Calculated properties

r2SCAN+D3(BJ) predicts that calcium replacing antimony in tetradymite-type Sb2SeTe2 (sublattice concentration 1/14) has a lattice constant a of 4.189 Å, a lattice constant c of 30.61 Å, a mean distance from the doped site to its 6 nearest neighbours of 3.035 Å and a change in volume per atom of -0.294 %.

r²SCAN gives Sc2AsSe in P4/mmm a lattice constant a of 3.864 Å and a lattice constant c of 5.458 Å.

r²SCAN gives Al5BN3As3 in P3m1 a lattice constant a of 3.421 Å and a lattice constant c of 17.33 Å.

r²SCAN predicts that Ag2GaAl6 in C2/m has a lattice constant a of 9.322 Å, a lattice constant b of 8.621 Å, a lattice constant c of 4.079 Å, a density of 4.989 g/cm³, a mean distance to the nearest neighbour of 2.811 Å and a β of the conventional cell of 114.7 °.